First-principles data

InFeO$_3$ in P6$_3$/mmc, No. 194, -3% biaxial strain in the (0001) plane, other dimensions held / PBEsol / mean nearest-neighbor separation: 1.923 angstrom / shortest O nearest-neighbour distance: 1.852 angstrom / longest O–X distance (X = first-shell neighbor): 1.886 angstrom
ScNbO$_4$ in Cmmm, No. 65, +4.5% shear strain between [001] and [100] / PBE / mean nearest-neighbor separation: 2.003 angstrom / shortest Sc nearest-neighbour distance: 2.057 angstrom / longest Sc–X distance (X = first-shell neighbor): 2.169 angstrom
Ca$_3$SnO in Pm$\bar{3}$m, No. 221, on the lattice of Sr3SnO / PBE / mean nearest-neighbor separation: 2.804 angstrom / ⟨d$_{NN}$⟩ (Ca site, 2-fold coordination): 2.590 angstrom
TiWO$_5$ in I4mm, No. 107, at 1.5 GPa / LDA (remark: doubtful) / mean nearest-neighbor separation: 1.835 angstrom
TiPd3Al2 in P-3m1, on the lattice of TiNi3Al2 / PBEsol / mean nearest-neighbor separation: 2.499 angstrom / average distance from the Pd site to its first coordination shell: 2.636 angstrom
NbW in P4/mmm, No. 123, on the lattice of NbRu / PBE / mean nearest-neighbor separation: 2.752 angstrom / ⟨d$_{NN}$⟩ (W site, 14-fold coordination): 2.933 angstrom
SnGe$_2$O$_6$ in C2/c, No. 15, +1% biaxial strain in the (001) plane, other dimensions held / PBEsol / mean nearest-neighbor separation: 1.784 angstrom / shortest Sn nearest-neighbour distance: 1.995 angstrom / longest Sn–X distance (X = first-shell neighbor): 2.157 angstrom
PtSe2, sheet / PBE / mean nearest-neighbor separation: 2.528 angstrom / vertical height h between the lowest and highest atoms: 2.616 angstrom / unit-cell parameter a: 3.748 angstrom / ⟨d$_{NN}$⟩ (Se site, 3-fold coordination): 2.528 angstrom
PdNiGeSi in Pm, No. 6, +3.6% shear strain between [100] and [010] / LDA / mean nearest-neighbor separation: 2.333 angstrom / shortest Ge nearest-neighbour distance: 2.344 angstrom / longest Ge–X distance (X = first-shell neighbor): 2.824 angstrom
W$_3$AlC$_2$ in P6$_3$/mmc, No. 194, +2.25% shear strain between [11-20] and [0001] / PBEsol / mean nearest-neighbor separation: 2.218 angstrom / shortest C nearest-neighbour distance: 2.094 angstrom / longest C–X distance (X = first-shell neighbor): 2.183 angstrom
SnZnO$_2$ in P3m1, No. 156, on the lattice of HgZnO2 / PBEsol / mean nearest-neighbor separation: 2.059 angstrom / ⟨d$_{NN}$⟩ (Sn site, 4-fold coordination): 2.278 angstrom
HfMoSi in Pnma, No. 62, +4.5% shear strain between [010] and [001] / PBEsol / mean nearest-neighbor separation: 2.536 angstrom / shortest Hf nearest-neighbour distance: 2.687 angstrom / longest Hf–X distance (X = first-shell neighbor): 3.118 angstrom
SnSiGe in Cm, No. 8, +1.6% biaxial strain in the (100) plane, other dimensions held / PBE / mean nearest-neighbor separation: 2.520 angstrom / shortest Ge nearest-neighbour distance: 2.446 angstrom / longest Ge–X distance (X = first-shell neighbor): 2.710 angstrom
ZnAu$_2$PbSn$_2$ in R3m, No. 160, on the lattice of MgAu2PbSn2 / PBEsol / mean nearest-neighbor separation: 2.771 angstrom / ⟨d$_{NN}$⟩ (Zn site, 4-fold coordination): 2.765 angstrom
TlGaTe2, sheet / PBEsol / mean nearest-neighbor separation: 2.693 angstrom / vertical height h between the lowest and highest atoms: 5.332 angstrom / unit-cell parameter a: 4.191 angstrom / ⟨d$_{NN}$⟩ (Tl site, 4-fold coordination): 2.790 angstrom
MgPb2S2Se in Imm2, -4.5% biaxial strain in the (001) plane, other dimensions held / PBEsol / mean nearest-neighbor separation: 2.689 angstrom / shortest Mg nearest-neighbour distance: 2.539 angstrom / longest Mg–X distance (X = first-shell neighbor): 2.807 angstrom
BaSrGe$_2$S$_6$ in P$\bar{6}$m2, No. 187, on the lattice of BaSrHf2S6 / PBEsol / mean nearest-neighbor separation: 2.602 angstrom / ⟨d$_{NN}$⟩ (Ge site, 6-fold coordination): 2.413 angstrom
PbZnSSe in R3m, on the lattice of PbCdSSe / PBE / mean nearest-neighbor separation: 2.576 angstrom / ⟨d$_{NN}$⟩ (Zn site, 4-fold coordination): 2.546 angstrom
NiCuAl$_4$ in P4/mmm, No. 123, on the lattice of PtCuAl4 / PBEsol / mean nearest-neighbor separation: 2.516 angstrom / ⟨d$_{NN}$⟩ (Ni site, 10-fold coordination): 2.576 angstrom
CoRu in R$\bar{3}$m, No. 166, on the lattice of CoFe / PBEsol / mean nearest-neighbor separation: 2.473 angstrom / ⟨d$_{NN}$⟩ (Ru site, 12-fold coordination): 2.477 angstrom
YbMg$_2$ in P6$_3$/mmc, No. 194, on the lattice of CaMg2 / PBEsol / mean nearest-neighbor separation: 3.227 angstrom / ⟨d$_{NN}$⟩ (Yb site, 16-fold coordination): 3.653 angstrom
Sb$_2$WO$_6$ in Aea2, No. 41, +2% biaxial strain in the (010) plane, other dimensions held / PBEsol / mean nearest-neighbor separation: 1.933 angstrom / shortest Sb nearest-neighbour distance: 2.039 angstrom / longest Sb–X distance (X = first-shell neighbor): 2.400 angstrom
BePd in Pm-3m, on the lattice of BeNi / PBEsol / mean nearest-neighbor separation: 2.238 angstrom / ⟨d$_{NN}$⟩ (Pd site, 8-fold coordination): 2.238 angstrom
Ge$_3$Si$_7$ in R3m, No. 160, +2% biaxial strain in the (0001) plane, other dimensions held / PBEsol / mean nearest-neighbor separation: 2.389 angstrom / shortest Ge nearest-neighbour distance: 2.414 angstrom / longest Ge–X distance (X = first-shell neighbor): 2.467 angstrom